DFT results

an O vacancy with added H and F near the interface of GeO2 on Ge(001) (0.4 Å from interface 1 on the amorphous GeO2 side) was studied in HISS (remark: one site in one model; not checked against measurements), where its passivation reaction energy (negative if exothermic) exchanging atoms with H2 molecules and F2 molecules (Fermi level at mid-gap of Ge) equals -4.17 eV and its passivation reaction energy (negative if exothermic) from HF (Fermi level at mid-gap of Ge) equals -1.13 eV.
Within HISS, an O vacancy with added H and F near the interface of orthorhombic Hf0.5Zr0.5O2(100) on amorphous SiO2 (0.7 Å into the orthorhombic Hf0.5Zr0.5O2 from interface 1) (remark: one site in one model; a lower state of another sort isn't counted; not checked against measurements) is found to have a passivation reaction energy (negative if exothermic) exchanging atoms with H2 molecules and F2 molecules (Fermi level at mid-gap of orthorhombic Hf0.5Zr0.5O2) of -5.46 eV and a passivation reaction energy (negative if exothermic) from HF (Fermi level at mid-gap of orthorhombic Hf0.5Zr0.5O2) of -2.42 eV.